Formula & Symmetry & Case & measured & Functional & Remark & Result \\
\hline
Nb2WCrN4 & Amm2 & -1% biaxial strain in the (001) plane & - & GGA-PBEsol & - & longest distance from N to its first shell of neighbours 2.198 Å; strain normal to the (001) plane 0.568 % \\
beta-InSe & P63/mmc & -3% biaxial strain in the (0001) plane & - & PET-OMAD-S+D3(BJ) (machine-learned potential) & - & energy relative to the unstrained cell 13.16 meV/atom; mean in-plane stress, positive in tension -2.770 GPa \\
TiOsP & No. 189 & -3% biaxial strain parallel to (10-10) & - & vdW-DF2 & doubtful: the average over energy may be far from the value at the Fermi level itself, and can even change the other way & density of states within about 0.2 eV of the Fermi level 0.774 states/eV per atom \\
NbSiC2 & No. 156 & - & - & MS2 & doubtful: it includes the strain energy of another functional's geometry & formation energy 0.19 eV per atom \\
ordered Hg0.5Zn0.5Se & No. 156 & -0.5% biaxial strain parallel to (0001) & - & r²SCAN & - & energy relative to the unstrained cell 0.380 meV/atom; mean in-plane stress, positive in tension -0.463 GPa \\
MnCoPd6 & No. 123 & - & - & MACE-MPA-0 (machine-learned potential) & - & formation energy -0.10 eV per atom \\
2H-tantalum(IV) sulfide & - & - & a = 3.31, c = 12.07 Å (2H), density = 6.86 g/cm³ (hexagonal) & PBE+D3(BJ) & - & lattice constant a 3.300 Å; lattice constant c 11.73 Å; density 7.353 g/cm³; mean distance to the nearest neighbour 2.467 Å \\
TiMoSi2 & No. 11 & - & - & GGA-PBEsol & - & volume 14.2 Å³ per atom \\
GaAlAsSb & No. 160 & - & - & PET-OMat-S (machine-learned potential) & - & shear modulus (Hill average) 31.09 GPa; Young's modulus (Hill average) 77.74 GPa; elastic constant C11 95.32 GPa; elastic constant C12 29.96 GPa; elastic constant C13 26.96 GPa; elastic constant C33 109.0 GPa \\
Ga8PAs7 & Cm & +3.6% shear strain between [001] and [010] & - & HSE06@PBE & - & calculated smallest direct gap 0.871 eV \\
ordered Si0.5Ge0.5O2 & No. 65 & [001] axis strained by +3%, remaining dimensions unchanged & - & GGA-PBE & - & mean distance to the nearest neighbour 1.842 Å; shortest distance from O to its first shell of neighbours 1.821 Å; longest distance from O to its first shell of neighbours 1.955 Å \\
TiVSi2 & No. 47 & - & - & r²SCAN & - & longest distance from V to its first shell of neighbours 2.815 Å \\